Relaxed structures from a DFT study of one impact of a neutral 50 eV Ar atom on chlorinated monoclinic HfO2(-111), with 2.3 terminal Cl and 6.9 bridging Cl per nm²; incident along the normal, aimed at a point 0.1 Å from the middle of the widest gap between the top atoms, on a line that passes 0.14 Å from O 0.6 Å below the top and 1.89 Å from Hf 0.1 Å below the top

They can include metastable forms, forms that only their symmetry keeps from distorting, and reference structures, such as a clean host or a free molecule. Many lattices were held, and may come from another functional. Learned potentials proposed many of the starting structures, and made any amorphous part.

A slab after an impact (1 Ar, 48 Cl, 72 Hf and 120 O atoms), relaxed in r2SCAN with the first 84 atoms held:
241
Lattice="6.9255 11.0328 0 -16.8154 11.0328 0 0 0 25.3" pbc="T T F"
Cl -1.092 5.788 2.001
Cl -6.699 9.465 2
Cl 5.171 9.465 2
Cl -12.304 13.142 2
Cl -0.433 13.142 2
Cl -6.037 16.821 2.001
Cl -0.351 2.509 2.469
Cl -5.957 6.187 2.468
Cl -11.561 9.863 2.469
Cl 0.31 9.863 2.469
Cl -5.296 13.542 2.469
Cl -10.902 17.22 2.468
Cl -3.926 3.608 2.684
Cl -9.531 7.286 2.684
Cl 2.34 7.286 2.684
Cl -15.136 10.963 2.684
Cl -3.265 10.963 2.684
Cl -8.871 14.641 2.684
Cl 2.283 4.305 2.99
Cl -3.322 7.982 2.99
Cl -8.927 11.66 2.99
Cl 2.943 11.66 2.99
Cl -2.662 15.338 2.99
Cl -8.267 19.015 2.99
Hf -2.276 2.335 4.177
Hf -7.881 6.012 4.177
O -0.821 7.824 4.192
Hf -13.487 9.69 4.177
Hf -1.616 9.69 4.177
O -6.426 11.501 4.192
O 5.445 11.501 4.192
Hf -7.221 13.368 4.177
O -12.03 15.179 4.191
O -0.16 15.179 4.191
Hf -12.826 17.045 4.177
O -5.766 18.857 4.192
Hf -1.853 6.087 4.281
Hf -7.458 9.765 4.281
Hf 4.412 9.765 4.281
Hf -13.063 13.442 4.281
Hf -1.193 13.442 4.281
Hf -6.798 17.12 4.281
O -1.466 4.158 4.473
O -7.071 7.835 4.473
O 4.799 7.835 4.473
O -12.676 11.513 4.472
O -0.806 11.513 4.472
O -6.411 15.19 4.473
Hf 0.519 3.752 4.666
Hf -5.086 7.429 4.666
Hf -10.691 11.107 4.667
Hf 1.179 11.107 4.667
Hf -4.426 14.784 4.666
Hf -10.031 18.462 4.666
O -3.825 5.729 4.76
O -9.43 9.406 4.759
O 2.44 9.406 4.759
O -15.035 13.083 4.759
O -3.165 13.083 4.759
O -8.77 16.761 4.76
Hf -5.153 4.098 4.874
Hf -10.759 7.775 4.874
Hf 1.112 7.775 4.874
Hf -16.364 11.453 4.874
Hf -4.493 11.453 4.874
Hf -10.098 15.131 4.874
O 0.29 5.77 5.121
O -5.314 9.447 5.121
O -10.92 13.125 5.122
O 0.951 13.125 5.122
O -4.655 16.803 5.121
O -10.259 20.48 5.121
O -0.585 2.196 5.509
O -6.19 5.873 5.509
O -11.795 9.551 5.509
O 0.076 9.551 5.509
O -5.53 13.229 5.509
O -11.135 16.906 5.509
O -3.488 2.891 5.671
O -9.093 6.569 5.671
O 2.777 6.569 5.671
O -14.698 10.246 5.671
O -2.827 10.246 5.671
O -8.433 13.924 5.671
O -6.805 17.624 6.285
O -1.864 6.594 6.399
O -7.453 10.279 6.397
O 4.406 10.261 6.402
O -13.064 13.923 6.424
O -1.185 13.951 6.398
O -9.579 18.582 6.75
O 1.021 3.845 6.776
O -4.593 7.552 6.764
O 1.68 11.225 6.76
O -10.176 11.257 6.781
O -3.896 14.9 6.757
O -5.375 3.967 6.996
O 0.889 7.632 6.996
O -10.95 7.65 7.017
O -16.592 11.335 6.976
O -4.714 11.322 6.998
O -10.343 14.996 6.983
Hf -0.172 5.697 7.296
Hf -5.772 9.391 7.298
Hf -11.381 13.093 7.308
Hf 0.506 13.061 7.29
Hf -5.145 16.739 7.26
Hf -10.712 20.414 7.3
O -6.351 15.083 7.391
O -1.412 4.074 7.466
O -7.035 7.772 7.493
O -0.757 11.449 7.461
Hf -0.267 2.289 7.636
Hf -5.869 6.001 7.623
O 4.847 7.757 7.551
Hf -11.481 9.703 7.635
Hf 0.391 9.663 7.62
O -12.609 11.447 7.564
Hf -5.205 13.363 7.617
Hf -3.337 3.456 7.681
Hf -8.961 7.137 7.703
Hf 2.924 7.122 7.693
Hf -14.572 10.779 7.71
Hf -2.678 10.823 7.676
Hf -8.296 14.591 7.695
Hf -10.818 17.02 7.676
O -2.202 1.683 7.825
O -7.807 5.381 7.849
O -13.373 9.036 7.834
O -1.548 9.048 7.832
O -12.769 16.376 7.836
O -7.123 12.759 7.867
Hf -7.722 18.441 7.908
Hf -2.767 7.407 8.001
Hf 3.49 11.077 8.004
Hf -8.345 11.162 7.962
Hf -14 14.746 8.039
Hf -2.12 14.771 7.976
O -3.854 5.492 8.315
O -9.435 9.219 8.334
O 2.399 9.163 8.311
O -3.166 12.85 8.316
O -8.846 16.528 8.287
O -15.039 12.767 8.369
O 1.592 5.551 8.547
O -3.984 9.247 8.548
O 2.289 12.929 8.546
O -8.949 20.36 8.486
O -9.531 13.026 8.57
O -3.313 16.605 8.617
O -6.188 17.434 8.702
O -1.109 6.52 8.902
O -6.694 10.245 8.893
O 5.162 10.223 8.909
O -12.302 13.906 8.929
O -0.433 13.904 8.891
O -5.725 6.631 9.649
O -5.013 13.994 9.645
O -0.147 2.808 9.667
O 0.5 10.203 9.656
O -3.015 3.571 9.773
O 3.153 7.205 9.787
O -11.363 10.148 9.753
O -2.362 10.917 9.766
O -7.913 14.817 9.843
O -10.741 17.549 9.768
O -8.343 18.423 9.846
O -8.785 7.296 9.887
O -14.224 10.707 9.88
O -3.226 7.339 10.195
O 2.998 11.013 10.172
O -8.782 11.123 10.172
O -14.51 14.64 10.189
O -2.528 14.69 10.197
Ar -4.591 18.422 10.289
Hf -4.038 5.341 10.425
Hf 2.166 8.993 10.425
Hf -9.504 9.266 10.41
Hf -3.369 12.698 10.423
O -5.368 3.73 10.547
O -4.712 11.119 10.534
Hf -15.282 12.599 10.463
Hf 2.047 5.64 10.61
O 0.81 7.381 10.582
Hf -3.476 9.367 10.593
O -16.597 10.976 10.614
Hf 2.811 13.023 10.617
Hf -9.061 13.233 10.605
O -10.328 14.828 10.617
Hf -8.935 16.632 10.655
Hf -2.688 16.596 10.695
Hf -8.483 20.203 10.725
O -2.148 1.592 10.843
O -7.663 5.297 10.814
O -12.811 16.272 10.844
O -1.514 8.965 10.873
O -7.074 12.777 10.862
Hf 5.13 10.673 11.026
Hf -6.656 10.845 11.015
Hf -12.323 14.373 11.045
Hf -0.387 14.36 10.992
Hf -1.137 7.026 11.063
O 4.079 8.942 11.077
O -7.623 9.048 11.077
O -13.329 12.575 11.064
O -1.442 12.638 11.081
Hf -6.221 14.609 11.12
Hf -1.347 3.405 11.171
O -2.154 5.281 11.174
Hf -6.899 7.161 11.168
Hf -12.64 10.69 11.241
Hf -0.682 10.769 11.172
O -6.837 16.539 11.231
Hf -11.997 18.091 11.22
O -6.517 19.805 11.308
O -8.47 18.188 12.215
Cl 0.333 5.085 12.337
Cl -5.194 8.859 12.333
Cl -10.794 12.422 12.26
Cl 1.022 12.532 12.312
Hf -6.631 18.132 12.449
Cl -10.389 19.95 12.414
Cl -4.405 16.279 12.489
Cl 0.284 2.106 12.644
Cl -5.264 5.872 12.626
Cl -10.793 9.361 12.614
Cl 0.973 9.544 12.641
Cl -4.607 13.271 12.6
Cl -3.266 3.247 12.849
Cl -2.616 10.662 12.839
Cl -8.184 14.515 12.836
Cl -10.667 16.718 12.791
Cl -8.743 6.941 12.877
Cl 2.871 6.905 12.855
Cl -14.446 10.658 13.046
Cl -1.259 14.723 13.239
Cl 4.178 11.038 13.256
Cl -7.424 11.08 13.298
Cl -13.186 14.515 13.307
Cl -1.794 7.346 13.368
Cl -6.269 18.151 14.766
